First-principles data

crystal  case  method  remark  result
H2F3⁻-mediated Si–N bond scission in the SiCN model cluster Si(CH3)(OH)2-NHSiH3 in water  3 extra explicit H2O, [etchant] = 1 M, associative pathway  ωB97M-V/C-PCM//B3LYP-D4  this method missed its lab check; the change with temperature is unreliable; ωB97M-V's Si-N barriers are far below those from measured etch rates  log10 k (Eyring, per bond, k in s⁻¹, 80 °C, 1 M etchant) 1.3
neutral Si–O bond hydrolysis in Si(OH)2F–OSiH3 (SiO2 cluster model) in water  cluster-continuum, 1 added explicit waters, pure H2O, addition–elimination via an adduct  DLPNO-CCSD(T)/CBS//B3LYP-D4 plus ωB97M-V/SMD solvation  this method missed its lab check; the change with temperature is unreliable  log10 of the per-bond transition state theory rate in s⁻¹ at 80 °C in pure H2O -2.1; log10 of the per-bond transition state theory rate in s⁻¹ at 160 °C in pure H2O -0.9
the aqueous cleavage of the Ti-N bond of Ti(OH)3-NHTi(OH)3 (a cluster model of the oxidised surface of a nitride of Ti) by OH⁻  3 further explicit waters, etchant at 1 mol/L, hydrolysis  LC-ωPBE-D3(BJ)/SMD//B3LYP-D4  this method missed its lab check; the change with temperature is unreliable; the metal has fewer neighbors than in many solids, so may react far more easily than its film; the metal may hold too few waters; ωB97M-V's barriers on metals are below measured ones; forms with a further bridge, which can be much lower, were left out  log10 k (Eyring, per bond, k in s⁻¹, 80 °C, 1 M etchant) 9.9
Si-N bond-breaking reaction in wet etching of silicon nitride (modeled as a SiH(OH)2-NHSiH3 cluster) by aqueous HF2⁻ with NH4⁺  reactants plus 3 explicit H2O, preformed etchant complex conc. 1 M, associative mechanism  PBE0-D3(BJ)/SMD//B3LYP-D4  this method missed its lab check; the change with temperature is unreliable; ωB97M-V's Si-N barriers are far below those from measured etch rates  log10 of the per-bond transition state theory rate in s⁻¹ at 80 °C with 1 M preformed etchant complex 4.6
aqueous cleavage of the Sn-O bond of Sn(CH3)2(OH)-OSn(OH)2CH3 (a cluster model of a tin-oxo resist) by water  hydrolyzed in pure water, 3 more waters included explicitly  r2SCAN-D4/SMD//B3LYP-D4  this method missed its lab check; the change with temperature is unreliable; rough, as its top isn't a saddle; the metal has fewer neighbors than in many solids, so may react far more easily than its film; the metal may hold too few waters; ωB97M-V's barriers on metals are below measured ones; forms with a further bridge, which can be much lower, were left out  log10 of the per-bond transition state theory rate in s⁻¹ at 80 °C in pure H2O 8.8; log10 of the per-bond transition state theory rate in s⁻¹ at 160 °C in pure H2O 8.0
HF2⁻-mediated Ga–N bond scission in the GaN model cluster Ga(NH2)2(NH3)-NHGa(NH2)2(NH3) in water  microsolvated by 3 extra waters, 1 mol/L etchant, metal binds the entering ligand first  ωB97M-V/C-PCM//B3LYP-D4  this method missed its lab check; the change with temperature is unreliable; the metal has fewer neighbors than in many solids, so may react far more easily than its film; the metal may hold too few waters; ωB97M-V's barriers on metals are below measured ones; forms with a further bridge, which can be much lower, were left out  log10 k (Eyring, per bond, k in s⁻¹, 80 °C, 1 M etchant) 5.2
neutral Si–O bond hydrolysis in Si(OH)2F–OSi(OH)3 (SiO2 cluster model) in water  no additional explicit H2O molecules, 1 mol/L etchant, associative route  DLPNO-CCSD(T)/CBS//B3LYP-D4 plus ωB97M-V/SMD solvation  this method missed its lab check; the change with temperature is unreliable  log10 of the per-bond transition state theory rate in s⁻¹ at 80 °C in pure H2O -8.0; log10 of the per-bond transition state theory rate in s⁻¹ at 160 °C in pure H2O -5.1
aqueous-phase Si–O bond scission in the SiO2 cluster model Si(OSiH3)(OH)2-OH by HO2⁻ without O–O cleavage in the anion  3 extra explicit H2O, [etchant] = 1 M, associative pathway  DLPNO-CCSD(T)/CBS//B3LYP-D4 plus ωB97M-V/SMD solvation  this method missed its lab check; the change with temperature is unreliable  log10 k (Eyring, per bond, k in s⁻¹, 80 °C, 1 M etchant) 1.3
breaking of the Si-O bond of Si(OH)3-OH by acid hydrolysis with H3O⁺ as the aqueous etchant  4 extra explicit H2O, [etchant] = 1 M, associative pathway  PBE0-D3(BJ)/SMD//B3LYP-D4  this method missed its lab check; the change with temperature is unreliable; probably too high, as the hydronium must stay beside the bond  log10 k (Eyring, per bond, k in s⁻¹, 80 °C, 1 M etchant) 1.2; log10 k (Eyring, per bond, k in s⁻¹, 160 °C, 1 M etchant) 1.4
the aqueous oxidation of the In-As bond of In(OH)2(H2O)-AsH2 (a cluster model of InAs) by H2O2  6 further explicit waters, etchant at 1 mol/L, multistep oxidation  r2SCAN-D4/SMD//B3LYP-D4  this method missed its lab check; the change with temperature is unreliable; the metal has fewer neighbors than in many solids, so may react far more easily than its film; the metal may hold too few waters; ωB97M-V's barriers on metals are below measured ones  log10 k (Eyring, per bond, k in s⁻¹, 80 °C, 1 M etchant) 2.1
splitting in aqueous solution, by the F⁻ anion with the NH4⁺ cation, of the Si–N bond in the Si(NHSiH3)2(NH2)-NHSiH3 cluster used to model silicon nitride  reactants plus 3 explicit H2O, preformed etchant complex conc. 1 M, associative mechanism  LC-ωPBE-D3(BJ)/SMD//B3LYP-D4  this method missed its lab check; the change with temperature is unreliable; probably overstates the barrier, as another protonated group would leave first; ωB97M-V's Si-N barriers are far below those from measured etch rates  log10 of the per-bond transition state theory rate in s⁻¹ at 80 °C with 1 M preformed etchant complex 3.9
the aqueous cleavage of the Si-C bond of Si(OH)3-CH2F (a cluster model of a low-k film, as made or after a plasma) by acid hydrolysis with H3O⁺  3 further explicit waters, etchant at 1 mol/L, associative path  ωB97M-V/C-PCM//B3LYP-D4  this method missed its lab check; the change with temperature is unreliable; probably too high, as the hydronium must stay beside the bond  log10 k (Eyring, per bond, k in s⁻¹, 80 °C, 1 M etchant) -17.3; log10 k (Eyring, per bond, k in s⁻¹, 160 °C, 1 M etchant) -13.5
the aqueous oxidation of the Ge-Ge bond of GeH3-GeH3 (a cluster model of germanium) by H2O2 with F⁻  3 further explicit waters, etchant at 1 mol/L, its parts already together, one-step oxidation  LC-ωPBE-D3(BJ)/SMD//B3LYP-D4  this method missed its lab check; the change with temperature is unreliable; ωB97M-V's barriers for Ge and SiGe are far above those from measured etch rates  log10 of the per-bond transition state theory rate in s⁻¹ at 80 °C with 1 M preformed etchant complex -16.3
acid hydrolysis of the Si–N bond in the silicon nitride cluster model Si(OH)3-NHSiH3 by H3O⁺ in aqueous solution  4 extra explicit H2O, [etchant] = 1 M, associative pathway  LC-ωPBE-D3(BJ)/SMD//B3LYP-D4  this method missed its lab check; the change with temperature is unreliable; ωB97M-V's Si-N barriers are far below those from measured etch rates  log10 k (Eyring, per bond, k in s⁻¹, 80 °C, 1 M etchant) 5.9; log10 k (Eyring, per bond, k in s⁻¹, 160 °C, 1 M etchant) 5.3
the aqueous cleavage of the Zn-S bond of Zn(OH)(H2O)2-SH (a cluster model of ZnS) by acid hydrolysis with H3O⁺  3 further explicit waters, etchant at 1 mol/L, hydrolysis  r2SCAN-D4/SMD//B3LYP-D4  this method missed its lab check; the change with temperature is unreliable; the metal has fewer neighbors than in many solids, so may react far more easily than its film; the metal may hold too few waters; ωB97M-V's barriers on metals are below measured ones  log10 k (Eyring, per bond, k in s⁻¹, 80 °C, 1 M etchant) 4.6; log10 k (Eyring, per bond, k in s⁻¹, 160 °C, 1 M etchant) 6.2
aqueous cleavage of the Si-Sb bond of SiH2(OH)-SbH2 (a cluster model of antimony-doped silicon) by OH⁻ with N(CH3)4⁺  3 additional explicit water molecules, 1 M preassociated etchant, direct pathway without adduct formation  PBE0-D3(BJ)/SMD//B3LYP-D4  this method missed its lab check; the change with temperature is unreliable  log10 of the per-bond transition state theory rate in s⁻¹ at 80 °C with 1 M preformed etchant complex 4.3